[DFT (PBE)] Hg3Te2Br2 (space group I213, #199), bismuth dopant on a tellurium site (BiTe), 1 in 8 (remark: doubtful: the moment doesn't fit the electron count, so bands are partly filled on this k-mesh): M_tot per cell = 0.741 μB, highest spin magnetic moment among all atomic sites = 0.104 μB
[DFT (PBEsol)] w-BN (space group P63mc), (11-20) surface, 5.1 Å film: nearest-neighbor distance averaged over all atoms = 1.463 Å, film thickness measured between the outermost atomic centers = 3.717 Å, minimum nearest-neighbour distance = 1.416 Å